Computed values

| Crystal | Space group | System | Theory | Result |
|---|---|---|---|---|
| rock-salt ZrC | Fm-3m | Ta substituting for Zr, 1 in 16 | PET-OMat-S (machine-learned potential) | ΔE_sub 0.14 eV |
| (100)-oriented Pd5Cu2 surface | C2/m, no. 12 | 16.4-Å-thick slab | DFT (LDA) | DOS within ~0.2 eV of EF 1.173 states/eV per atom |
| BaAlSi | P-6m2, no. 187 | - | rev-vdW-DF2 | DOS within ~0.4 eV of EF 0.531 states/eV per atom |
| SrCaGe | Pnma | (001) surface, 9.2 Å film | DFT-PBE | ionization energy 2.52 eV |